Simulation summary

1. ordered Ga0.5Sc0.5N (space group P-3m1): HLE16 mean electron mass 0.28 m_e
2. Y3GaO6 (space group Cmc21), +0.8% uniaxial strain along [100]: DFT-HSE06 mean electron mass 0.46 m_e
3. VS2H (space group R3m), on the lattice of TaS2H: r2SCAN+D3(BJ) mean electron mass 1.44 m_e
4. La2TaNbO8 (space group Pnc2), at 12 GPa: DFT-r2SCAN mean electron mass 2.48 m_e
5. MgSe (space group R3m): DFT-r2SCAN mean electron mass 0.21 m_e
6. SrTa2O6 (space group P-31m): GLLB-SC mean electron mass 1.96 m_e
7. BaCF (space group C2/m), +4.5% shear strain between [100] and [010]: DFT-HSE06 mean electron mass 0.86 m_e
8. NaBaCoH6 (space group F-43m): DFT-HSE06 mean electron mass 1.05 m_e